First-principles data

## Li2MnV(PO4)2 (P21/m, no. 11)
r²SCAN+SOC results
magnetic anisotropy constant: 0.033 MJ/m³
magnetic anisotropy energy: 0.015 meV per magnetic atom

## fluorite CaF2, vanadium incorporated on the calcium sublattice
r²SCAN with HSE06 band edges results
zero phonon line (hole capture at charge 0): 5.64 eV
relaxation energy (hole capture at charge 0): 2.04 eV
mean phonon energy (hole capture at charge 0): 42 meV
lower bound on the Huang Rhys factor (hole capture at charge 0): 48.2
classical barrier to nonradiative capture (hole capture at charge 0): 1.60 eV
emission peak if radiative (hole capture at charge 0): 3.61 eV